Calculated properties

Task: estimate the LAK on r²SCAN geometries result for an O atom (bonded to 1 Ga and 2 Zn; 2.97 Å from the defect) at interstitial H (charge -1; as H on metal; nearest metals Zn at 1.7 Å, Zn at 1.7 Å, Ga at 2.6 Å, Ga at 3.0 Å and Zn at 3.4 Å) in amorphous gallium zinc oxide with an atomic Ga:Zn ratio of 1:1 (remark: such values missed their lab check; a learned potential made the glass; the structure isn't a minimum in HSE06; usually not the lowest form at this charge).
Answer: ¹⁷O quadrupolar coupling constant C_Q 4.90 MHz

Q: What does LAK on r²SCAN geometries give for an O atom (bonded to 1 In, 1 Ga and 1 Zn; to 2 In, 1 Ga and 1 Zn without the defect; 3.11 Å from the defect) at an O vacancy holding one H (charge +1; as H on metal; the missing O was bonded to 4 In; nearest metals In at 2.1 Å, In at 2.3 Å, In at 2.5 Å, In at 2.6 Å and Ga at 3.3 Å) in amorphous In-Ga-Zn oxide (In:Ga:Zn = 4:1:1) (remark: such values missed their lab check; a learned potential made the glass)?
A: The ¹⁷O quadrupolar coupling constant C_Q is 4.26 MHz.

Task: estimate the HSE06 on r²SCAN geometries result for an O atom (bonded to 1 In and 2 Zn; 2.63 Å from the defect) at an O vacancy with one H 2.2 Å away (charge -1; as H on metal; the missing O was bonded to 2 In and 1 Zn; the metals nearest to the vacant site are In at 1.6 Å, In at 1.8 Å, Zn at 2.3 Å, In at 3.2 Å and In at 3.3 Å) in amorphous indium zinc oxide with an atomic In:Zn ratio of 1:1 (remark: such values missed their lab check; a learned potential made the glass; the structure isn't a minimum in HSE06; it may ionize in a larger cell; metals trap two of the electrons, and in HSE06 such forms are almost never as stable as charge +1).
Answer: ¹⁷O quadrupolar coupling constant C_Q 4.20 MHz

Task: estimate the DFT-r2SCAN result for an O atom (neighbours Ga at 1.87 Å (which has 4 O), In at 2.11 Å (5 O), In at 2.19 Å (6 O); 2.53 Å from the defect) at an O vacancy (charge +2; the missing O was bonded to 3 Ga; nearest metals Ga at 1.9 Å, Ga at 2.2 Å, Ga at 2.6 Å, In at 2.8 Å and Ga at 3.1 Å) in amorphous indium gallium oxide with an atomic In:Ga ratio of 1:2 (remark: such values missed their lab check; a learned potential made the glass; includes a lasting rearrangement of the glass).
Answer: ¹⁷O quadrupolar coupling constant C_Q 4.44 MHz and asymmetry ηQ of the quadrupole coupling tensor 0.18

Task: estimate the DFT-r2SCAN result for an O atom (bonded to 1 Ga and 3 Zn; 3.45 Å from the defect) at an O vacancy holding two H (charge 0; as two H on metals; the missing O was bonded to 4 Zn; nearest metals Zn at 2.0 Å, Zn at 2.1 Å, Zn at 2.4 Å, Zn at 2.8 Å and Zn at 2.9 Å) in amorphous gallium zinc oxide with an atomic Ga:Zn ratio of 1:5 (remark: such values missed their lab check; a learned potential made the glass; includes a lasting rearrangement of the glass).
Answer: ¹⁷O quadrupolar coupling constant C_Q -3.26 MHz and asymmetry ηQ of the quadrupole coupling tensor 0.50

Task: estimate the HSE06 on r²SCAN geometries result for an O atom (bonded to 4 Zn; 3.06 Å from the defect) at interstitial H (charge -1; as H on metal; nearest metals Zn at 1.6 Å, Zn at 1.7 Å, Zn at 2.9 Å, Zn at 3.1 Å and Ga at 3.2 Å) in amorphous gallium zinc oxide with an atomic Ga:Zn ratio of 1:2 (remark: such values missed their lab check; a learned potential made the glass; usually not the lowest form at this charge; the sign means little, as η is near 1).
Answer: ¹⁷O quadrupolar coupling constant C_Q 2.57 MHz

Task: estimate the LAK on r²SCAN geometries result for an O atom (bonded to 1 In, 1 Ga and 2 Zn; 2.97 Å from the defect) at an O vacancy with one H 2.3 Å away (charge -1; as H on metal; the missing O was bonded to 1 Ga and 3 Zn; the metals nearest to the vacant site are Ga at 1.5 Å, Zn at 1.7 Å, Zn at 1.7 Å, Zn at 2.6 Å and In at 3.4 Å) in amorphous In-Ga-Zn oxide (In:Ga:Zn = 1:3:6) (remark: such values missed their lab check; a learned potential made the glass; metals trap two of the electrons, and in HSE06 such forms are almost never as stable as charge +1).
Answer: ¹⁷O quadrupolar coupling constant C_Q -3.19 MHz

Task: estimate the HSE06 on r²SCAN geometries result for an O atom (bonded to 2 In and 1 Ga; 3.39 Å from the defect) at an O vacancy with one H 5.5 Å away (charge +1; as H on metal; the missing O was bonded to 1 In and 2 Ga; the metals nearest to the vacant site are Ga at 1.8 Å, Ga at 2.1 Å, In at 2.3 Å, Ga at 2.8 Å and Ga at 3.3 Å) in amorphous In-Ga-Zn oxide (In:Ga:Zn = 2:3:1) (remark: such values missed their lab check; a learned potential made the glass).
Answer: ¹⁷O quadrupolar coupling constant C_Q 4.93 MHz

Q: What does HSE06 on r²SCAN geometries give for an O atom (bonded to 2 Ga and 1 Zn at 1.86 to 2.01 Å) in amorphous Ga-Zn oxide (Ga:Zn = 5:1) (defect-free, quenched sample 8) (remark: such values missed their lab check; a learned potential made the glass; the sign means little, as η is near 1)?
A: The ¹⁷O quadrupolar coupling constant C_Q is 4.69 MHz.

Q: What does DFT-r2SCAN give for an O atom (bonded to 1 In, 1 Ga and 2 Zn at 1.85 to 2.17 Å) (the higher in coupling of 2 such) in amorphous In-Ga-Zn-O (In:Ga:Zn = 5:1:3) (defect-free, quenched sample 5) (remark: such values missed their lab check; a learned potential made the glass)?
A: The ¹⁷O quadrupolar coupling constant C_Q is -2.07 MHz and the asymmetry ηQ of the quadrupole coupling tensor is 0.55.

Task: estimate the LAK on r²SCAN geometries result for an O atom (bonded to 1 In and 2 Zn; 3.25 Å from the defect) at an O vacancy holding one H (charge +1; as H on metal; the missing O was bonded to 1 In and 2 Zn; nearest metals Zn at 1.7 Å, Zn at 1.7 Å, Zn at 2.8 Å, In at 3.0 Å and In at 3.3 Å) in amorphous In-Ga-Zn oxide (In:Ga:Zn = 1:1:4) (remark: such values missed their lab check; a learned potential made the glass; includes a lasting rearrangement of the glass).
Answer: ¹⁷O quadrupolar coupling constant C_Q 4.39 MHz

Task: estimate the HSE06 on r²SCAN geometries result for an O atom (bonded to 3 In; 3.24 Å from the defect) at interstitial H (charge -1; as a hydroxyl; nearest metals Zn at 2.4 Å, Zn at 2.4 Å, Zn at 2.5 Å, In at 2.5 Å and In at 3.1 Å) in amorphous indium zinc oxide with an atomic In:Zn ratio of 5:1 (remark: such values missed their lab check; a learned potential made the glass; metals trap two of the electrons, and in HSE06 such forms are almost never as stable as charge +1; includes a lasting rearrangement of the glass; the sign means little, as η is near 1).
Answer: ¹⁷O quadrupolar coupling constant C_Q 4.20 MHz

Q: What does HSE06 on r²SCAN geometries give for an O atom (bonded to 3 Ga at 1.82 to 2.00 Å) (the lower in coupling of 2 such) in amorphous form of Ga2O3 (defect-free, quenched sample 7) (remark: such values missed their lab check; a learned potential made the glass)?
A: The ¹⁷O quadrupolar coupling constant C_Q is 6.06 MHz.

Q: What does DFT-r2SCAN give for an O atom (bonded to 3 In and 1 Zn; 2.49 Å from the defect) at an O vacancy (charge 0; the missing O was bonded to 4 In; nearest metals In at 1.7 Å, In at 2.1 Å, In at 2.1 Å, In at 2.3 Å and Ga at 3.3 Å) in amorphous In-Ga-Zn-O (In:Ga:Zn = 3:2:1) (remark: such values missed their lab check; a learned potential made the glass)?
A: The ¹⁷O quadrupolar coupling constant C_Q is 4.16 MHz and the asymmetry ηQ of the quadrupole coupling tensor is 0.69.

Task: estimate the DFT-r2SCAN result for an O atom (bonded to 4 In; 3.95 Å from the defect) at an O vacancy holding one H (charge +1; as H on metal; the missing O was bonded to 1 In, 1 Ga and 1 Zn; nearest metals Ga at 1.8 Å, Zn at 2.0 Å, In at 2.2 Å, In at 3.3 Å and In at 3.7 Å) in amorphous In-Ga-Zn-O (In:Ga:Zn = 10:1:1) (remark: such values missed their lab check; a learned potential made the glass; the structure isn't a minimum in HSE06).
Answer: ¹⁷O quadrupolar coupling constant C_Q -3.58 MHz and asymmetry ηQ of the quadrupole coupling tensor 0.72

Q: What does HSE06 on r²SCAN geometries give for an O atom (bonded to 3 Ga at 1.85 to 1.95 Å) in amorphous indium gallium oxide with an atomic In:Ga ratio of 1:5 (defect-free, quenched sample 7) (remark: such values missed their lab check; a learned potential made the glass)?
A: The ¹⁷O quadrupolar coupling constant C_Q is 6.70 MHz.

Task: estimate the HSE06 on r²SCAN geometries result for an O atom (bonded to 1 In and 3 Zn; 2.65 Å from the defect) at interstitial H (charge -1; as a hydroxyl; nearest metals Zn at 2.3 Å, Zn at 2.4 Å, Zn at 2.5 Å, In at 2.9 Å and Zn at 2.9 Å) in amorphous In-Ga-Zn-O (In:Ga:Zn = 5:1:6) (remark: such values missed their lab check; a learned potential made the glass; it may ionize in a larger cell; metals trap two of the electrons, and in HSE06 such forms are almost never as stable as charge +1; includes a lasting rearrangement of the glass).
Answer: ¹⁷O quadrupolar coupling constant C_Q -1.45 MHz

Task: estimate the DFT-r2SCAN result for an O atom (bonded to 3 In and 1 Ga; 3.70 Å from the defect) at an O vacancy (charge 0; the missing O was bonded to 3 In and 1 Ga; nearest metals In at 1.6 Å, In at 2.0 Å, Ga at 2.4 Å, In at 2.4 Å and In at 3.7 Å) in amorphous In-Ga oxide (In:Ga = 1:1) (remark: such values missed their lab check; a learned potential made the glass; the sign means little, as η is near 1).
Answer: ¹⁷O quadrupolar coupling constant C_Q 2.26 MHz and asymmetry ηQ of the quadrupole coupling tensor 0.90

Task: estimate the DFT-r2SCAN result for an O atom (bonded to 2 Ga and 1 Zn; 2.88 Å from the defect) at an O vacancy with one H 2.2 Å away (charge -1; as H on metal; the missing O was bonded to 4 In; the metals nearest to the vacant site are In at 1.8 Å, In at 2.0 Å, In at 2.4 Å, In at 2.6 Å and In at 3.7 Å) in amorphous In-Ga-Zn-O (In:Ga:Zn = 3:1:1) (remark: such values missed their lab check; a learned potential made the glass; it may ionize in a larger cell; metals trap two of the electrons, and in HSE06 such forms are almost never as stable as charge +1).
Answer: ¹⁷O quadrupolar coupling constant C_Q 4.20 MHz and asymmetry ηQ of the quadrupole coupling tensor 0.53

Q: What does HSE06 on r²SCAN geometries give for an O atom (bonded to 1 In and 3 Zn; 3.22 Å from the defect) at an O vacancy (charge 0; the missing O was bonded to 1 In and 3 Zn; nearest metals Zn at 1.7 Å, Zn at 1.7 Å, Zn at 1.7 Å, In at 2.5 Å and In at 3.4 Å) in amorphous indium zinc oxide with an atomic In:Zn ratio of 1:5 (remark: such values missed their lab check; a learned potential made the glass)?
A: The ¹⁷O quadrupolar coupling constant C_Q is 4.25 MHz.

Task: estimate the DFT-r2SCAN result for an O atom (bonded to 2 In and 2 Zn; 3.50 Å from the defect) at interstitial H (charge +1; as a hydroxyl; nearest metals In at 2.5 Å, In at 2.5 Å, In at 2.6 Å, In at 2.7 Å and In at 3.5 Å) in amorphous indium zinc oxide with an atomic In:Zn ratio of 1:2 (remark: such values missed their lab check; a learned potential made the glass; includes a lasting rearrangement of the glass).
Answer: ¹⁷O quadrupolar coupling constant C_Q 1.16 MHz and asymmetry ηQ of the quadrupole coupling tensor 0.88

Task: estimate the DFT-r2SCAN result for an O atom (bonded to 4 In; to 4 In and 1 Zn without the defect; 3.78 Å from the defect) at an O vacancy holding two H (charge +2; as one H on metal and a hydroxyl; the missing O was bonded to 1 In and 2 Zn; nearest metals Zn at 1.9 Å, Zn at 2.0 Å, In at 2.1 Å, In at 3.3 Å and Ga at 3.4 Å) in amorphous In-Ga-Zn-O (In:Ga:Zn = 3:1:2) (remark: such values missed their lab check; a learned potential made the glass).
Answer: ¹⁷O quadrupolar coupling constant C_Q -2.36 MHz and asymmetry ηQ of the quadrupole coupling tensor 0.44

Q: What does DFT-r2SCAN give for an O atom (bonded to 3 Ga; 2.87 Å from the defect) at an O vacancy holding two H (charge 0; as two H on metals; the missing O was bonded to 2 Ga and 1 Zn; nearest metals Ga at 2.0 Å, Zn at 2.0 Å, Ga at 2.3 Å, Ga at 3.2 Å and Ga at 3.2 Å) in amorphous gallium zinc oxide with an atomic Ga:Zn ratio of 2:1 (remark: such values missed their lab check; a learned potential made the glass)?
A: The ¹⁷O quadrupolar coupling constant C_Q is 2.33 MHz and the asymmetry ηQ of the quadrupole coupling tensor is 0.68.

Task: estimate the LAK on r²SCAN geometries result for an O atom (bonded to 1 In, 1 Ga and 2 Zn; 3.52 Å from the defect) at interstitial H (charge -1; as a hydroxyl; nearest metals Zn at 2.6 Å, Zn at 2.7 Å, In at 2.7 Å, Ga at 3.0 Å and Zn at 3.2 Å) in amorphous In-Ga-Zn oxide (In:Ga:Zn = 2:1:2) (remark: such values missed their lab check; a learned potential made the glass; it may ionize in a larger cell; metals trap two of the electrons, and in HSE06 such forms are almost never as stable as charge +1; includes a lasting rearrangement of the glass).
Answer: ¹⁷O quadrupolar coupling constant C_Q -2.87 MHz

Task: estimate the HSE06 on r²SCAN geometries result for an O atom (bonded to 3 In and 1 Zn; 2.73 Å from the defect) at an O vacancy holding two H (charge +2; as one H on metal and a hydroxyl; the missing O was bonded to 2 In and 2 Zn; nearest metals Zn at 2.2 Å, In at 2.2 Å, Zn at 2.3 Å, In at 2.6 Å and In at 2.9 Å) in amorphous indium zinc oxide with an atomic In:Zn ratio of 2:1 (remark: such values missed their lab check; a learned potential made the glass; includes a lasting rearrangement of the glass).
Answer: ¹⁷O quadrupolar coupling constant C_Q 1.67 MHz

Task: estimate the HSE06 on r²SCAN geometries result for an O atom (bonded to 3 In and 1 Ga at 2.00 to 2.29 Å) in amorphous In-Ga oxide (In:Ga = 2:1) (defect-free, quenched sample 6) (remark: such values missed their lab check; a learned potential made the glass).
Answer: ¹⁷O quadrupolar coupling constant C_Q 1.07 MHz

Task: estimate the LAK on r²SCAN geometries result for an O atom (bonded to 4 In; 3.65 Å from the defect) (the higher in coupling of 2 such) at interstitial H (charge -1; as a hydroxyl; nearest metals In at 2.5 Å, In at 2.6 Å, In at 2.6 Å, In at 2.7 Å and In at 3.0 Å) in amorphous form of In2O3 (remark: such values missed their lab check; a learned potential made the glass; it may ionize in a larger cell; metals trap two of the electrons, and in HSE06 such forms are almost never as stable as charge +1; includes a lasting rearrangement of the glass).
Answer: ¹⁷O quadrupolar coupling constant C_Q 1.64 MHz

Q: What does DFT-r2SCAN give for an O atom (bonded to 3 Ga at 1.80 to 2.10 Å) in amorphous In-Ga-Zn oxide (In:Ga:Zn = 1:3:2) (defect-free, quenched sample 6) (remark: such values missed their lab check; a learned potential made the glass)?
A: The ¹⁷O quadrupolar coupling constant C_Q is 5.52 MHz and the asymmetry ηQ of the quadrupole coupling tensor is 0.58.

Q: What does DFT-r2SCAN give for an O atom (bonded to 1 In, 1 Ga and 1 Zn; 3.85 Å from the defect) at interstitial H (charge -1; as a hydroxyl; nearest metals Ga at 2.3 Å, Zn at 2.4 Å, In at 3.0 Å, Ga at 3.1 Å and In at 3.1 Å) in amorphous In-Ga-Zn oxide (In:Ga:Zn = 1:1:2) (remark: such values missed their lab check; a learned potential made the glass; it may ionize in a larger cell; metals trap two of the electrons, and in HSE06 such forms are almost never as stable as charge +1)?
A: The ¹⁷O quadrupolar coupling constant C_Q is 3.86 MHz and the asymmetry ηQ of the quadrupole coupling tensor is 0.65.

Task: estimate the DFT-r2SCAN result for an O atom (bonded to 3 Ga at 1.85 to 2.09 Å) (the higher in coupling of 2 such) in amorphous In-Ga-Zn-O (In:Ga:Zn = 1:4:1) (defect-free, quenched sample 8) (remark: such values missed their lab check; a learned potential made the glass).
Answer: ¹⁷O quadrupolar coupling constant C_Q 4.37 MHz and asymmetry ηQ of the quadrupole coupling tensor 0.28

Q: What does LAK on r²SCAN geometries give for an O atom (bonded to 1 In, 1 Ga and 1 Zn; 2.62 Å from the defect) at an O vacancy with one H 4.1 Å away (charge -1; as H on metal; the missing O was bonded to 2 Ga and 1 Zn; the metals nearest to the vacant site are In at 2.0 Å, In at 2.1 Å, In at 2.4 Å, Ga at 2.8 Å and Ga at 3.5 Å) in amorphous InGaZnO4 (remark: such values missed their lab check; a learned potential made the glass; it may ionize in a larger cell; metals trap two of the electrons, and in HSE06 such forms are almost never as stable as charge +1)?
A: The ¹⁷O quadrupolar coupling constant C_Q is 5.79 MHz.